Formula & Space group & experimental value & Method & Remark & E_f [eV/atom] \\
\hline
MgSnO2 & P4mm & - & MACE-MPA-0 (machine-learned potential) & doubtful: it includes the strain energy of another functional's geometry & -1.89 \\
Sc5In2N7 & C2/m & - & PBEsol & - & -1.43 \\
LaBCrO5 & P31 & - & PBE+U & - & -2.91 \\
CrB-type YSi & - & formation enthalpy = -135 kJ/mol (298 K) & SevenNet-0 (machine-learned potential) & - & -0.86 \\
TiVWN3 & P3m1 & - & SevenNet-0 (machine-learned potential) & - & -0.95 \\
KScTi2O6 & Pmm2 & - & SevenNet-0 (machine-learned potential) & - & -3.00 \\
MnSb2VO6 & C2/c & - & PBE+U & - & -1.97 \\
Sr3HfTi2O9 & Cmmm & - & PBE & doubtful: it includes the strain energy of another functional's geometry & -3.16 \\
CsKAgInCl6 & P4_2/mmc & - & PET-OMat-S (machine-learned potential) & - & -1.51 \\
Fe4GeSi3 & R3 & - & PBE & - & -0.38 \\
cubic Ba2BiTaO6 & Fm-3m & - & TPSS & doubtful: it includes the strain energy of another functional's geometry & -2.56 \\
Al3Nb3As8 & P-6 & - & PET-OMat-S (machine-learned potential) & - & 0.01 \\